DFT results

## AlGa3P2Sb2 [R3m, #160], substitutional cadmium impurity at the gallium site (Cd_Ga) (site 1 of 3), substitution level 1/12
DFT (r2SCAN) results
a: 4.102 Å
c lattice constant: 40.79 Å
avg. dopant–NN distance (4 neighbors): 2.610 Å
relative variation of the volume per atom: 0.810 %

## Rh4FeSi2(0001) [R-3m, #166], 13.3 Å thick film
DFT (r2SCAN) results
net magnetic moment μ: 0.68 μB/atom